As measured, unstrained InSe (hexagonal layered) has a smallest direct gap of 1.4 eV.
Task: estimate the optB88-vdW result for InSe (space group C2/m, monoclinic) (-1% biaxial strain in the (100) plane).
Answer: calculated E_g (direct) 1.252 eV

Task: estimate the HSE06 result for LiTiPtGa (space group F-43m, cubic).
Answer: 50th-percentile optical transition energy 3.318 eV

Q: What does HSE06+D3(BJ) give for C4H11NO2Te (space group Pmn21, orthorhombic)?
A: The calculated E_g (direct) is 4.046 eV and the directionally averaged hole effective mass (harmonic mean) is 1.464 m₀.

Q: What does HSE06+D3 give for C6H6In2Cl2Se4 (space group P-1, triclinic) (at 1 GPa)?
A: The calculated E_g (direct) is 4.177 eV.